ωB97X-D3(BJ) gives the transition state of the gas-phase oxidative addition NbCp(CO)3 + NH3 → NbH(NH2)Cp(CO)3 (singlet path) a r(N–H) for the bond being broken of 1.62 Å, a bond order (Mayer) of the N–H bond undergoing cleavage of 0.27, a d(Nb–N) of the forming bond of 2.21 Å, a Mayer bond index for the forming Nb-N bond of 0.72, a d(Nb–H) of the forming bond of 1.81 Å and a Mayer bond index for the forming Nb-H bond of 0.53.
PBE0-D3(BJ) gives gaseous NH2CH2CH2NH2 a N–H distance of 1.01 Å, a nearest-neighbour C–N distance of 1.450 Å, a max. C-N bond length of 1.46 Å, a nearest-neighbour C–H distance of 1.090 Å, a max. C-H bond length of 1.10 Å and a C-C distance of 1.51 Å.
ωB97X-D3(BJ) predicts that the gas-phase oxidative addition Ru(C2H5)Cp(CO) + NH3 → RuH(C2H5)(NH2)Cp(CO) has a r_N–H (broken bond, product geometry) of 2.21 Å, a N–H Mayer bond order in the product (broken bond) of 0.05, a Ru-N distance in the product (new bond) of 2.06 Å, a MBO(Ru–N) for the new bond in the product of 0.90, a Ru-H distance in the product (new bond) of 1.57 Å and a MBO(Ru–H) for the new bond in the product of 0.76.
ωB97X-D3(BJ) predicts that the oxidative addition of NH3 to Ir(acac)(CO)2 to form IrH(acac)(NH2)(CO)2 in the gas phase (acac: acetylacetonate) (remark: the path may end in a higher isomer of the product) has a r_N–H (broken bond, product geometry) of 3.71 Å, a N–H Mayer bond order in the product (broken bond) of 0.10, an Ir-N distance in the product (new bond) of 2.11 Å, a MBO(Ir–N) for the new bond in the product of 0.66, an Ir-H distance in the product (new bond) of 1.63 Å and a MBO(Ir–H) for the new bond in the product of 0.80.
ωB97X-D3(BJ) gives the transition state of the gas-phase oxidative addition MoCp2 + NH3 → MoH(NH2)Cp2 (singlet path) a r(N–H) for the bond being broken of 1.45 Å, a bond order (Mayer) of the N–H bond undergoing cleavage of 0.38, a d(Mo–N) of the forming bond of 2.24 Å, a Mayer bond index for the forming Mo-N bond of 0.46, a d(Mo–H) of the forming bond of 1.72 Å and a Mayer bond index for the forming Mo-H bond of 0.51.
ωB97X-D3(BJ) gives the gas-phase oxidative-addition TS for Pt(CH3)2 + NH3 → PtH(CH3)2(NH2) (singlet path) a r(N–H) for the bond being broken of 1.58 Å, a bond order (Mayer) of the N–H bond undergoing cleavage of 0.31, a d(Pt–N) of the forming bond of 2.02 Å, a Mayer bond index for the forming Pt-N bond of 0.74, a d(Pt–H) of the forming bond of 1.58 Å and a Mayer bond index for the forming Pt-H bond of 0.69.
ωB97X-D3(BJ) gives the formation of RhH(NH2)Cl3 from RhCl3 and NH3 by gas-phase oxidative addition (remark: a species has a lower, rearranged form) a r_N–H (broken bond, product geometry) of 2.39 Å, a N–H Mayer bond order in the product (broken bond) of 0.00, a Rh-N distance in the product (new bond) of 1.95 Å, a MBO(Rh–N) for the new bond in the product of 0.87, a Rh-H distance in the product (new bond) of 1.49 Å and a MBO(Rh–H) for the new bond in the product of 0.92.
ωB97X-D3(BJ) gives the gas-phase oxidative addition MoCp2 + NH3 → MoH(NH2)Cp2 a r_N–H (broken bond, product geometry) of 2.37 Å, a N–H Mayer bond order in the product (broken bond) of 0.00, a Mo-N distance in the product (new bond) of 2.08 Å, a MBO(Mo–N) for the new bond in the product of 0.96, a Mo-H distance in the product (new bond) of 1.66 Å and a MBO(Mo–H) for the new bond in the product of 0.82.
PBE0-D3(BJ) gives gaseous NH2F a N-H bond length (central atom to ligand) of 1.019 Å, a N-F bond length (central atom to ligand) of 1.409 Å, an IAO atomic charge at the N centre of -0.39 e and a Bader partial charge on the N centre of -0.38 e.
ωB97X-D3(BJ) predicts that the transition state of the gas-phase oxidative addition Ru(C2H5)Cp(CO) + NH3 → RuH(C2H5)(NH2)Cp(CO) (singlet path) has a r(N–H) for the bond being broken of 1.60 Å, a bond order (Mayer) of the N–H bond undergoing cleavage of 0.30, a d(Ru–N) of the forming bond of 2.13 Å, a Mayer bond index for the forming Ru-N bond of 0.63, a d(Ru–H) of the forming bond of 1.58 Å and a Mayer bond index for the forming Ru-H bond of 0.59.
ωB97X-D3(BJ) predicts that the transition state of the gas-phase oxidative addition WCp2 + NH3 → WH(NH2)Cp2 (triplet path) has a r(N–H) for the bond being broken of 1.35 Å, a bond order (Mayer) of the N–H bond undergoing cleavage of 0.39, a d(W–N) of the forming bond of 2.13 Å, a Mayer bond index for the forming W-N bond of 0.60, a d(W–H) of the forming bond of 1.80 Å and a Mayer bond index for the forming W-H bond of 0.57.
ωB97X-D3(BJ) predicts that the oxidative addition of NH3 to Ir(acac)(CO) to form IrH(acac)(NH2)(CO) in the gas phase (acac: acetylacetonate) (remark: a species has a lower, rearranged form) has a r_N–H (broken bond, product geometry) of 2.99 Å, a N–H Mayer bond order in the product (broken bond) of 0.05, an Ir-N distance in the product (new bond) of 1.94 Å, a MBO(Ir–N) for the new bond in the product of 1.10, an Ir-H distance in the product (new bond) of 1.55 Å and a MBO(Ir–H) for the new bond in the product of 0.95.
ωB97X-D3(BJ) gives the gas-phase oxidative-addition TS for Rh(CH2CHCH2)(CO) + NH3 → RhH(CH2CHCH2)(NH2)(CO) (singlet path) a r(N–H) for the bond being broken of 1.70 Å, a bond order (Mayer) of the N–H bond undergoing cleavage of 0.36, a d(Rh–N) of the forming bond of 2.02 Å, a Mayer bond index for the forming Rh-N bond of 0.66, a d(Rh–H) of the forming bond of 1.54 Å and a Mayer bond index for the forming Rh-H bond of 0.68.
ωB97X-D3(BJ) predicts that the gas-phase oxidative-addition TS for PtCl2(CO) + NH3 → PtH(NH2)Cl2(CO) (singlet path) has a r(N–H) for the bond being broken of 1.86 Å, a bond order (Mayer) of the N–H bond undergoing cleavage of 0.26, a d(Pt–N) of the forming bond of 1.95 Å, a Mayer bond index for the forming Pt-N bond of 0.83, a d(Pt–H) of the forming bond of 1.55 Å and a Mayer bond index for the forming Pt-H bond of 0.77.
ωB97X-D3(BJ) predicts that the transition state of the gas-phase oxidative addition Rh(C2H4)(acac) + NH3 → RhH(C2H4)(acac)(NH2) (singlet path; acac: acetylacetonate) has a r(N–H) for the bond being broken of 1.66 Å, a bond order (Mayer) of the N–H bond undergoing cleavage of 0.35, a d(Rh–N) of the forming bond of 2.00 Å, a Mayer bond index for the forming Rh-N bond of 0.72, a d(Rh–H) of the forming bond of 1.52 Å and a Mayer bond index for the forming Rh-H bond of 0.69.
ωB97X-D3(BJ) predicts that the reactant complex of the gas-phase oxidative addition Ir(C2H4)Cp + NH3 → IrH(C2H4)(NH2)Cp (singlet) has a N-H bond length (bond that breaks during the reaction) of 1.02 Å, a MBO(N–H) for the bond broken during the reaction of 0.96, a distance between the Ir and N atoms that become bonded in the reaction of 2.14 Å, a Mayer bond index of the Ir-N bond that the reaction creates of 0.49, a distance between the Ir and H atoms that become bonded in the reaction of 2.67 Å and a Mayer bond index of the Ir-H bond that the reaction creates of 0.00.
ωB97X-D3(BJ) gives gaseous NH3⁺ (doublet, cation of: ammonia) a centre-to-ligand N–H distance of 1.025 Å and a H–N–H angle of 120 degrees.
ωB97X-D3(BJ) gives the initial complex formed between Ru(C6H6) and NH3 in the gas phase before the oxidative-addition step that yields RuH(C6H6)(NH2) (triplet) a N-H bond length (bond that breaks during the reaction) of 1.01 Å, a MBO(N–H) for the bond broken during the reaction of 0.98, a distance between the Ru and N atoms that become bonded in the reaction of 2.23 Å, a Mayer bond index of the Ru-N bond that the reaction creates of 0.31, a distance between the Ru and H atoms that become bonded in the reaction of 2.76 Å and a Mayer bond index of the Ru-H bond that the reaction creates of 0.00.
ωB97X-D3(BJ) predicts that the transition state of the gas-phase oxidative addition CoCp(CO) + NH3 → CoH(NH2)Cp(CO) (singlet path) has a r(N–H) for the bond being broken of 1.59 Å, a bond order (Mayer) of the N–H bond undergoing cleavage of 0.28, a d(Co–N) of the forming bond of 1.92 Å, a Mayer bond index for the forming Co-N bond of 0.76, a d(Co–H) of the forming bond of 1.45 Å and a Mayer bond index for the forming Co-H bond of 0.64.
ωB97X-D3(BJ) gives the initial complex formed between Ni(PF3)3 and NH3 in the gas phase before the oxidative-addition step that yields NiH(NH2)(PF3)3 (singlet) a N-H bond length (bond that breaks during the reaction) of 1.01 Å, a MBO(N–H) for the bond broken during the reaction of 0.98, a distance between the Ni and N atoms that become bonded in the reaction of 2.08 Å, a Mayer bond index of the Ni-N bond that the reaction creates of 0.37, a distance between the Ni and H atoms that become bonded in the reaction of 2.62 Å and a Mayer bond index of the Ni-H bond that the reaction creates of 0.00.
ωB97X-D3(BJ) predicts that the reactant complex of the gas-phase oxidative addition Ru(C2H5)Cp(CO) + NH3 → RuH(C2H5)(NH2)Cp(CO) (singlet) has a N-H bond length (bond that breaks during the reaction) of 1.02 Å, a MBO(N–H) for the bond broken during the reaction of 0.96, a distance between the Ru and N atoms that become bonded in the reaction of 2.15 Å, a Mayer bond index of the Ru-N bond that the reaction creates of 0.44, a distance between the Ru and H atoms that become bonded in the reaction of 2.66 Å and a Mayer bond index of the Ru-H bond that the reaction creates of 0.02.
ωB97X-D3(BJ) predicts that the gas-phase oxidative-addition TS for Ru(CO)3 + NH3 → RuH(NH2)(CO)3 (singlet path) has a r(N–H) for the bond being broken of 1.53 Å, a bond order (Mayer) of the N–H bond undergoing cleavage of 0.37, a d(Ru–N) of the forming bond of 2.04 Å, a Mayer bond index for the forming Ru-N bond of 0.57, a d(Ru–H) of the forming bond of 1.62 Å and a Mayer bond index for the forming Ru-H bond of 0.63.
ωB97X-D3(BJ) predicts that the gas-phase oxidative addition Rh(hfac)(CO) + NH3 → RhH(hfac)(NH2)(CO) (hfac: hexafluoroacetylacetonate) has a r_N–H (broken bond, product geometry) of 2.70 Å, a N–H Mayer bond order in the product (broken bond) of 0.04, a Rh-N distance in the product (new bond) of 1.93 Å, a MBO(Rh–N) for the new bond in the product of 1.11, a Rh-H distance in the product (new bond) of 1.50 Å and a MBO(Rh–H) for the new bond in the product of 0.95.
ωB97X-D3(BJ) gives gaseous NH2Br (name: bromoamine) a centre-to-ligand N–H distance of 1.016 Å, a d(N–Br) of 1.880 Å, a θ_Br-N-H of 104 degrees and a H–N–H angle of 106 degrees.
ωB97X-D3(BJ) predicts that gaseous NH2I⁺ (doublet, cation of: iodoamine) has a centre-to-ligand N–H distance of 1.015 Å, a d(N–I) of 1.909 Å, a H–N–H angle of 118 degrees and a θ_H-N-I of 121 degrees.
ωB97X-D3(BJ) gives the initial complex formed between Ru(CO)3 and NH3 in the gas phase before the oxidative-addition step that yields RuH(NH2)(CO)3 (singlet) a N-H bond length (bond that breaks during the reaction) of 1.02 Å, a MBO(N–H) for the bond broken during the reaction of 0.97, a distance between the Ru and N atoms that become bonded in the reaction of 2.20 Å, a Mayer bond index of the Ru-N bond that the reaction creates of 0.31, a distance between the Ru and H atoms that become bonded in the reaction of 2.70 Å and a Mayer bond index of the Ru-H bond that the reaction creates of 0.00.
ωB97X-D3(BJ) gives the reactant complex of the gas-phase oxidative addition Rh(acac)(CO) + NH3 → RhH(acac)(NH2)(CO) (singlet; acac: acetylacetonate) a N-H bond length (bond that breaks during the reaction) of 1.02 Å, a MBO(N–H) for the bond broken during the reaction of 0.96, a distance between the Rh and N atoms that become bonded in the reaction of 2.09 Å, a Mayer bond index of the Rh-N bond that the reaction creates of 0.54, a distance between the Rh and H atoms that become bonded in the reaction of 2.53 Å and a Mayer bond index of the Rh-H bond that the reaction creates of 0.00.
ωB97X-D3(BJ) gives gaseous NHCl (name: chlorohydridonitrogen) a d(N–H) of 1.028 Å, a d(N–Cl) of 1.664 Å and a θ_Cl-N-H of 103 degrees.
ωB97X-D3(BJ) gives gaseous NHCl⁻ (singlet, anion of: chlorohydridonitrogen) a d(N–H) of 1.027 Å, a d(N–Cl) of 1.807 Å and a θ_Cl-N-H of 98 degrees.
ωB97X-D3(BJ) predicts that the gas-phase oxidative addition Pt(acac)2 + NH3 → PtH(acac)2(NH2) (acac: acetylacetonate) (remark: a species has a lower, rearranged form) has a r_N–H (broken bond, product geometry) of 2.52 Å, a N–H Mayer bond order in the product (broken bond) of 0.00, a Pt-N distance in the product (new bond) of 1.98 Å, a MBO(Pt–N) for the new bond in the product of 0.97, a Pt-H distance in the product (new bond) of 1.53 Å and a MBO(Pt–H) for the new bond in the product of 0.93.